First-principles data

1. α-aluminum oxide, Si_Al-Zr_Al complex, lowest-energy configuration for each charge state: HSE06 hybrid DFT (remark: not checked against measurements) (0/-2) charge transition level above the VBM 7.37 eV, pressure coefficient of ε(0/-2) − EV 31 meV/GPa, pressure derivative of the (0/-2) level depth below the conduction-band minimum 20 meV/GPa
2. Si (silicon), Se_Si-V_Si complex, lowest-energy configuration for each charge state: DD-r2SCAN (remark: the spin is unsure) (0/-1) charge transition level above the VBM 1.05 eV, pressure coefficient of ε(0/-1) − EV -27 meV/GPa, pressure derivative of the (0/-1) level depth below the conduction-band minimum 10 meV/GPa
3. Al4Sb3As [P-43m], Ba on Al's site, an ordered alloy: r2SCAN+rVV10 with HSE06 band edges (remark: not converged with the cell's size; spin-orbit coupling matters here, and is left out; this method missed its lab check) (+1/0) charge transition level above the VBM 0.17 eV, (+1/0) charge transition level below the CBM 1.25 eV
4. monoclinic arsenic selenide, Re_As, 4e site, 3-fold Se coordination, ⟨d⟩ = 2.43 Å: G0W0@r2SCAN + r2SCAN+rVV10 relaxation energies (remark: a lower state may be missing; spin-orbit coupling matters here, and is left out; less sure for a partly filled d or f shell; a charge may not be stable; not converged with the cell's size; not checked against measurements) (-1/-2) charge transition level above the VBM 2.06 eV
5. HfZrO₄ (HZO) [Pc], Rh_Hf, net magnetization 1 μB (q = -2), 0 μB (q = -3), metastable geometry for q = -3: r2SCAN meta-GGA (remark: this method missed its lab check) (-2/-3) charge transition level above the VBM 3.71 eV, (-2/-3) charge transition level below the CBM 0.76 eV
6. low quartz (silica), Ga_Si-Liᵢ complex, lowest-energy configuration for each charge state: DD-r2SCAN (remark: not checked against measurements) (+1/0) charge transition level above the VBM 2.10 eV, pressure coefficient of ε(+1/0) − EV 19 meV/GPa, pressure derivative of the (+1/0) level depth below the conduction-band minimum 110 meV/GPa
7. rhombohedral BaTiO3 [R3m], interstitial W: DD-RSH-CAM (remark: a lower state may be missing; spin-orbit coupling matters here, and is left out; less sure for a partly filled d or f shell; the guest may have taken a host atom's site; this method missed its lab check) (+3/+2) charge transition level above the VBM 3.57 eV, (+3/+2) charge transition level below the CBM 1.62 eV
8. monoclinic zirconium dioxide [P2₁/c], Ga_Zr-N_O complex, lowest-energy configuration for each charge state: DD-r2SCAN (remark: not checked against measurements) (+3/+2) charge transition level above the VBM 1.85 eV, pressure coefficient of ε(+3/+2) − EV -16 meV/GPa, pressure derivative of the (+3/+2) level depth below the conduction-band minimum 18 meV/GPa
9. cristobalite-like germanium diselenide [I4̄2d], Tiᵢ: r2SCAN+rVV10 with HSE06 band edges (remark: a lower state may be missing; less sure for a partly filled d or f shell) (0/-1) charge transition level above the VBM 1.58 eV, (0/-1) charge transition level below the CBM 0.80 eV, (-1/-2) charge transition level above the VBM 1.91 eV, (-1/-2) charge transition level below the CBM 0.47 eV
10. rhombohedral LaAlO3 [R-3c], Sb on Al's site, net spin 1 μB at charge +1 and 0 μB at charge 0: DD-r2SCAN (remark: one charge is never the lowest (negative U)) (+1/0) charge transition level above the VBM 4.41 eV, (+1/0) charge transition level below the CBM 1.84 eV
11. β-gallium(III) oxide [C2/m], Re_Ga, Ga site, CN = 6 (O), d_avg = 2.00 Å, M = 1 μB (q = +3), 2 μB (q = +2): r2SCAN meta-GGA (remark: this method missed its lab check) (+3/+2) charge transition level above the VBM 0.50 eV, (+3/+2) charge transition level below the CBM 2.52 eV
12. ZrSiO₄ (zirconium silicate) [I4₁/amd], Mn_Si: HSE06 hybrid DFT (remark: less sure for a partly filled d or f shell; a charge may not be stable; the host's gap may be too narrow; this method missed its lab check) (+2/+1) charge transition level above the VBM 0.14 eV, (+2/+1) charge transition level below the CBM 6.32 eV
13. ZnTe [F-43m], interstitial Ag: G0W0@r2SCAN + r2SCAN+rVV10 relaxation energies (remark: a lower state may be missing; the guest may have taken a host atom's site; spin-orbit coupling matters here, and is left out; less sure for a partly filled d or f shell; not converged with the cell's size; not checked against measurements) (+1/-1) charge transition level above the VBM 2.13 eV
14. wurtzite beryllium oxide, Se_O: G0W0@r2SCAN + r2SCAN relaxation energies (remark: an unsure finite-size correction; the carriers may be the host's own; a charge may not be stable; the host's gap may be too narrow; not converged with the cell's size; not checked against measurements) (+6/+4) charge transition level above the VBM 0.92 eV
15. Ga₃AlP₄ [P4̄3m], Arᵢ, alloy with an ordered atomic arrangement: r2SCAN with HSE06 band edges (remark: the carriers may be the host's own; a lower state may be missing) (+2/0) charge transition level above the VBM 0.62 eV, (+2/0) charge transition level below the CBM 1.67 eV
16. Ti_i in CDO (SiCOH), CH3/Si = 2/3, most stable site in each amorphous cell, cell-averaged: PBEsol on r2SCAN geometries (remark: not checked against measurements; the glass is a bond-switching model; this method may prefer other sites) (+1/0) charge transition level above the VBM 3.67 eV
17. GaAlSb₂ [P4̄m2], Rh_Al, alloy with an ordered atomic arrangement: r2SCAN+rVV10 with HSE06 band edges (remark: spin-orbit coupling matters here, and is left out; less sure for a partly filled d or f shell; a charge may not be stable) (-1/-2) charge transition level above the VBM 1.08 eV, (-1/-2) charge transition level below the CBM 0.01 eV
18. MgZnSe2 [P-4m2], Ti on Mg's site, an ordered alloy: HSE06 hybrid DFT (remark: less sure for a partly filled d or f shell; the host's gap may be too narrow; this method missed its lab check) (+2/+1) charge transition level above the VBM 0.52 eV, (+2/+1) charge transition level below the CBM 2.43 eV, (+1/0) charge transition level above the VBM 1.79 eV, (+1/0) charge transition level below the CBM 1.15 eV
19. Cu2O [Pn-3m], Cl on O's site next to a vacancy of Cu, in its lowest form at each charge: HSE06 hybrid DFT (remark: one charge would lose its carrier to a band; not checked against measurements) (0/-1) charge transition level above the VBM 2.06 eV, pressure coefficient of ε(0/-1) − EV -58 meV/GPa, pressure derivative of the (0/-1) level depth below the conduction-band minimum 82 meV/GPa
20. InP (indium phosphide), Be_In-Mg_In complex, lowest-energy configuration for each charge state: HSE06 hybrid DFT (remark: the pair may not be bound) (0/-2) charge transition level above the VBM 0.29 eV, pressure coefficient of ε(0/-2) − EV -52 meV/GPa, pressure derivative of the (0/-2) level depth below the conduction-band minimum 141 meV/GPa
21. GaP (gallium phosphide), Ir_Ga: DD-RSH-CAM (remark: spin-orbit coupling matters here, and is left out; less sure for a partly filled d or f shell) (+1/0) charge transition level above the VBM 0.60 eV, (+1/0) charge transition level below the CBM 1.71 eV, (0/-1) charge transition level above the VBM 1.42 eV, (0/-1) charge transition level below the CBM 0.89 eV, (-1/-2) charge transition level above the VBM 1.82 eV, (-1/-2) charge transition level below the CBM 0.49 eV
22. BiSbTe₃ [P2/m], Pᵢ, alloy with an ordered atomic arrangement: DD-RSH-CAM (remark: an unsure finite-size correction; a lower state may be missing; spin-orbit coupling matters here, and is left out; a charge may not be stable; this method missed its lab check) (+3/-1) charge transition level above the VBM 0.17 eV, (+3/-1) charge transition level below the CBM 0.30 eV
23. wurtzite GaN [P63mc], Cd on Ga's site next to Fe on Ga's site, in its lowest form at each charge: DD-r2SCAN (remark: its two charges lie on unlike sites or axes; not checked against measurements) (0/-1) charge transition level above the VBM 0.99 eV, pressure coefficient of ε(0/-1) − EV 7 meV/GPa, pressure derivative of the (0/-1) level depth below the conduction-band minimum 30 meV/GPa
24. Zn₂SnO₄ (zinc orthostannate) [P4₁22], Se_O, Wyckoff site 8d, coordinated by 3 Zn and 1 Sn at an average distance of 2.04 Å: HSE06 hybrid DFT (remark: the host's gap may be too narrow) (+4/+2) charge transition level above the VBM 0.80 eV, (+4/+2) charge transition level below the CBM 2.51 eV, (+2/0) charge transition level above the VBM 1.34 eV, (+2/0) charge transition level below the CBM 1.97 eV
25. ZnO (zinc oxide), In_Zn-V_Zn complex, lowest-energy configuration for each charge state: HSEsol (remark: not checked against measurements) (0/-1) charge transition level above the VBM 0.74 eV, pressure coefficient of ε(0/-1) − EV -13 meV/GPa, pressure derivative of the (0/-1) level depth below the conduction-band minimum 28 meV/GPa
26. MgAl2O4 spinel [Fd-3m], interstitial Pt: HSE06 hybrid DFT (remark: a lower state may be missing; spin-orbit coupling matters here, and is left out; less sure for a partly filled d or f shell; the host's gap may be too narrow; this method missed its lab check) (+2/+1) charge transition level above the VBM 3.07 eV, (+2/+1) charge transition level below the CBM 4.11 eV, (+1/0) charge transition level above the VBM 3.44 eV, (+1/0) charge transition level below the CBM 3.74 eV
27. trigonal yttrium oxyfluoride, Se_F: HSE06 hybrid DFT (remark: an unsure finite-size correction; the host's gap may be too narrow; not checked against measurements) (+5/+1) charge transition level above the VBM 1.92 eV, (+5/+1) charge transition level below the CBM 4.72 eV
28. O at an interstitial site in amorphous In-Ga oxide (In:Ga = 1:1 at. ratio), site hosting a peroxide anion at net defect charge 0, cation–O distances 1.90 Å (Ga), 2.18 and 2.53 Å (both In) for one atom, 2.13 and 2.43 Å (both In) for the other: HSE06 (relaxed in HSE06) (remark: a learned potential made the glass; not checked against measurements, and a related check on crystals missed; one site in one model) (0/-2) charge transition level above the VBM 1.47 eV
29. cubic boron phosphide, Pt_B: G0W0@r2SCAN + r2SCAN relaxation energies (remark: spin-orbit coupling matters here, and is left out; less sure for a partly filled d or f shell; not converged with the cell's size; not checked against measurements) (+1/0) charge transition level above the VBM 0.80 eV, (0/-1) charge transition level above the VBM 1.74 eV
30. α-tellurium dioxide, Pt_Te: r2SCAN with HSE06 band edges (remark: not converged with the cell's size; spin-orbit coupling matters here, and is left out; less sure for a partly filled d or f shell; the carriers may be the host's own; a charge may not be stable; the host's gap may be too narrow) (-2/-4) charge transition level above the VBM 3.43 eV, (-2/-4) charge transition level below the CBM 0.74 eV
31. CaF2 [Fm-3m], O on F's site, net spin 0 μB at charge +1 and 1 μB at charge 0: DD-r2SCAN (+1/0) charge transition level above the VBM 3.96 eV, (+1/0) charge transition level below the CBM 8.80 eV
32. HfSiO4 [I41/amd], Pd on Si's site: DD-RSH-CAM (remark: less sure for a partly filled d or f shell; the carriers may be the host's own; a charge may not be stable) (+2/+1) charge transition level above the VBM 0.47 eV, (+2/+1) charge transition level below the CBM 8.42 eV